Simulation summary

formula, case, theory, remark, energy relative to the bulk β (C2/m) phase and free H2O at 0 K [meV per cation], energy of the crystal that it was cut from relative to the bulk β (C2/m) phase [meV per cation]
"free-standing α-Ga2O3(0001) slab (corundum, R-3c) with 6 cation layers", "2 adsorbed H2O per face per 22 Å² surface unit cell, indices based on a 5.0 × 5.0 × 13.4 Å unit cell", r2SCAN on r2SCAN+rVV10 geometries, not checked against measurements, -61.4, 28.6